First-principles data

| crystal | space group | case | functional | remark | magnetization M [Bohr magnetons per atom] |
|---|---|---|---|---|---|
| copper pyroarsenate | C2 | +2% equibiaxial strain in (100), other strain components zero | PBE | not the ground state | 0.16 |
| SmLaRh₂Ni₂ | Imm2 | - | PBEsol | - | 0.92 |
| NiPd | P-3m1 | -1.5% uniaxial deformation along [1-100] | PBE | - | 0.51 |
| A15 Cr₃Ga | - | using the V₃Ga cell parameters | PBE | - | 0.00 |